V_O + 2 F near the amorphous HfO2/amorphous SiO2 interface, model 2, 0.3 Å into the amorphous HfO2 from interface 1 | r2SCAN (remark: one site in one model; a lower structure may be missing; not checked against measurements) | binding energy (positive if bound) relative to 2 separate atoms of interstitial F 5.5 Å into the amorphous SiO2, Fermi level at the VBM of amorphous HfO2 4.10 eV | binding energy relative to 2 separated F interstitials 5.5 Å deep in amorphous SiO2 (positive for binding), with the Fermi level at the a-HfO2 midgap 5.34 eV